Computed values

We ran r2SCAN on the Ba6O5F (10-1) surface in #12 (Ba-terminated, with Ba5O5F beneath) and found that its out-of-plane displacement of outer barium atoms (positive away from the slab centre) is 0.14 Å.

When the NiAs-type aluminum phosphide (11-20) surface (AlP-terminated, with AlP beneath) is calculated with r2SCAN, the out-of-plane displacement of outer phosphorus atoms (positive away from the slab centre) is 0.63 Å and the out-of-plane displacement of outer aluminum atoms (positive away from the slab centre) is -0.24 Å.

When the BiAlIrO6 (10-12) surface in #163 (terminated by 2 O, with 2 O and AlIr beneath) is calculated with r2SCAN, the out-of-plane displacement of outer oxygen atoms (positive away from the slab centre) is -0.12 Å.

We ran r2SCAN on the (10-14) surface of Y2NiAs2 in P63/mmc (ending in As over Y) and found that its out-of-plane displacement of outer arsenic atoms (positive away from the slab centre) is -0.14 Å.

We ran r2SCAN+rVV10 on the Ca5TeSe4 (001) surface in #87 (Ca5TeSe4-terminated, with Ca5TeSe4 beneath) and found that its out-of-plane displacement of outer tellurium atoms (positive away from the slab centre) is 0.28 Å and its out-of-plane displacement of outer selenium atoms (positive away from the slab centre) is -0.01 Å.

We ran r2SCAN on the (011) surface of SrPdPt in Imma (ending in half a plane of Pd over Sr) and found that its out-of-plane displacement of outer palladium atoms (positive away from the slab centre) is -0.12 Å.

We ran r2SCAN on the Ru2HfSi (100) surface in #225 (terminated by half a plane of Ru, with HfSi beneath) and found that its out-of-plane displacement of outer ruthenium atoms (positive away from the slab centre) is -0.26 Å.

We ran r2SCAN on the SrPd2Si2 (101) surface in #139 (terminated by half a plane of Sr, with Pd beneath) and found that its out-of-plane displacement of outer strontium atoms (positive away from the slab centre) is -0.08 Å.